First-principles data

With binary-encounter-Bethe (BEB) theory on G0W0 levels//ωB97X-D3(BJ), we obtain for gaseous La(NH2)2 (name: diamidolanthanum) (remark: not checked against measurements) a σ_ion (total, electron impact, 8 eV) of 1.93 Å², a σ_ion (total, electron impact, 10 eV) of 3.14 Å², a σ_ion (total, electron impact, 12 eV) of 4.44 Å², a σ_ion (total, electron impact, 15 eV) of 6.27 Å², a σ_ion (total, electron impact, 20 eV) of 8.70 Å² and a σ_ion (total, electron impact, 30 eV) of 11.4 Å².
With binary-encounter-Bethe (BEB) theory on G0W0 levels//ωB97X-D3(BJ), we obtain for gaseous Mg(NH2)(NEt2) (name: amido(diethylamido)magnesium) (remark: not checked against measurements) a σ_ion (total, electron impact, 8 eV) of 0.0905 Å², a σ_ion (total, electron impact, 10 eV) of 0.768 Å², a σ_ion (total, electron impact, 12 eV) of 1.67 Å², a σ_ion (total, electron impact, 15 eV) of 3.92 Å², a σ_ion (total, electron impact, 20 eV) of 8.52 Å² and a σ_ion (total, electron impact, 30 eV) of 14.9 Å².
Calculations on gaseous Co(CO)2(NO)(NCMe) (name: (acetonitrile)dicarbonyl(nitrosyl)cobalt) with binary-encounter-Bethe (BEB) theory on G0W0 levels//ωB97X-D3(BJ) (remark: not checked against measurements; spin-contaminated) yield a σ_ion (total, electron impact, 8 eV) of 0.119 Å², a σ_ion (total, electron impact, 10 eV) of 0.789 Å², a σ_ion (total, electron impact, 12 eV) of 1.50 Å², a σ_ion (total, electron impact, 15 eV) of 2.62 Å², a σ_ion (total, electron impact, 20 eV) of 6.13 Å² and a σ_ion (total, electron impact, 30 eV) of 12.2 Å².
With binary-encounter-Bethe (BEB) theory on Hartree-Fock orbitals with an ωB97M-V threshold, we obtain for gaseous Co(vtms)(CO)(NO) (name: carbonyl(nitrosyl)(vinyltrimethylsilane)cobalt) (remark: not checked against measurements; its ionization threshold is unsure; Hartree-Fock's electronic state differs from DFT's, so it's rougher; spin-contaminated) a σ_ion (total, electron impact, 8 eV) of 0.0819 Å², a σ_ion (total, electron impact, 10 eV) of 0.488 Å², a σ_ion (total, electron impact, 12 eV) of 1.11 Å², a σ_ion (total, electron impact, 15 eV) of 2.89 Å², a σ_ion (total, electron impact, 20 eV) of 7.31 Å² and a σ_ion (total, electron impact, 30 eV) of 14.7 Å².
With binary-encounter-Bethe (BEB) theory on G0W0 levels//ωB97X-D3(BJ), we obtain for gaseous Ta(O)Me (name: methyloxotantalum) (remark: not checked against measurements; spin-contaminated) a σ_ion (total, electron impact, 8 eV) of 0.153 Å², a σ_ion (total, electron impact, 10 eV) of 0.783 Å², a σ_ion (total, electron impact, 12 eV) of 1.43 Å², a σ_ion (total, electron impact, 15 eV) of 2.89 Å², a σ_ion (total, electron impact, 20 eV) of 5.32 Å² and a σ_ion (total, electron impact, 30 eV) of 8.24 Å².
Calculations on gaseous Mo(MeCp)(CO)2 (name: dicarbonyl(methylcyclopentadienyl)molybdenum) with binary-encounter-Bethe (BEB) theory on G0W0 levels//ωB97X-D3(BJ) (remark: not checked against measurements) yield a σ_ion (total, electron impact, 8 eV) of 0.399 Å², a σ_ion (total, electron impact, 10 eV) of 1.63 Å², a σ_ion (total, electron impact, 12 eV) of 3.17 Å², a σ_ion (total, electron impact, 15 eV) of 5.79 Å², a σ_ion (total, electron impact, 20 eV) of 11.5 Å² and a σ_ion (total, electron impact, 30 eV) of 19.7 Å².
Calculations on gaseous Si(OSiH3) (name: (siloxo)silicon) with binary-encounter-Bethe (BEB) theory on G0W0 levels//ωB97X-D3(BJ) (remark: not checked against measurements) yield a σ_ion (total, electron impact, 8 eV) of 0.271 Å², a σ_ion (total, electron impact, 10 eV) of 0.730 Å², a σ_ion (total, electron impact, 12 eV) of 1.15 Å², a σ_ion (total, electron impact, 15 eV) of 2.38 Å², a σ_ion (total, electron impact, 20 eV) of 4.60 Å² and a σ_ion (total, electron impact, 30 eV) of 7.47 Å².
Calculations on gaseous Ru(CO)3(thf) (name: tricarbonyl(tetrahydrofuran)ruthenium) with binary-encounter-Bethe (BEB) theory on G0W0 levels//ωB97X-D3(BJ) (remark: not checked against measurements) yield a σ_ion (total, electron impact, 8 eV) of 0.212 Å², a σ_ion (total, electron impact, 10 eV) of 1.30 Å², a σ_ion (total, electron impact, 12 eV) of 2.49 Å², a σ_ion (total, electron impact, 15 eV) of 4.61 Å², a σ_ion (total, electron impact, 20 eV) of 10.2 Å² and a σ_ion (total, electron impact, 30 eV) of 18.8 Å².
With binary-encounter-Bethe (BEB) theory on G0W0 levels//ωB97X-D3(BJ), we obtain for gaseous AlEt2 (name: diethylaluminium) (remark: not checked against measurements) a σ_ion (total, electron impact, 8 eV) of 0.183 Å², a σ_ion (total, electron impact, 10 eV) of 0.712 Å², a σ_ion (total, electron impact, 12 eV) of 1.43 Å², a σ_ion (total, electron impact, 15 eV) of 3.39 Å², a σ_ion (total, electron impact, 20 eV) of 7.29 Å² and a σ_ion (total, electron impact, 30 eV) of 12.4 Å².
With binary-encounter-Bethe (BEB) theory on G0W0 levels//ωB97X-D3(BJ), we obtain for gaseous InMe(NiPr2) (name: (diisopropylamido)(methyl)indium) (remark: not checked against measurements) a σ_ion (total, electron impact, 8 eV) of 0.267 Å², a σ_ion (total, electron impact, 10 eV) of 1.08 Å², a σ_ion (total, electron impact, 12 eV) of 2.08 Å², a σ_ion (total, electron impact, 15 eV) of 5.08 Å², a σ_ion (total, electron impact, 20 eV) of 11.4 Å² and a σ_ion (total, electron impact, 30 eV) of 20.4 Å².
With binary-encounter-Bethe (BEB) theory on G0W0 levels//ωB97X-D3(BJ), we obtain for gaseous IrCp(CO)(NCMe) (name: (acetonitrile)(carbonyl)(cyclopentadienyl)iridium) (remark: not checked against measurements) a σ_ion (total, electron impact, 8 eV) of 0.132 Å², a σ_ion (total, electron impact, 10 eV) of 1.12 Å², a σ_ion (total, electron impact, 12 eV) of 2.68 Å², a σ_ion (total, electron impact, 15 eV) of 5.56 Å², a σ_ion (total, electron impact, 20 eV) of 11.6 Å² and a σ_ion (total, electron impact, 30 eV) of 20.3 Å².
With binary-encounter-Bethe (BEB) theory on G0W0 levels//ωB97X-D3(BJ), we obtain for gaseous Mo(NtBu)2H (name: bis(tert-butylimido)hydridomolybdenum) (remark: not checked against measurements) a σ_ion (total, electron impact, 8 eV) of 0.0985 Å², a σ_ion (total, electron impact, 10 eV) of 0.620 Å², a σ_ion (total, electron impact, 12 eV) of 1.98 Å², a σ_ion (total, electron impact, 15 eV) of 5.75 Å², a σ_ion (total, electron impact, 20 eV) of 13.6 Å² and a σ_ion (total, electron impact, 30 eV) of 24.4 Å².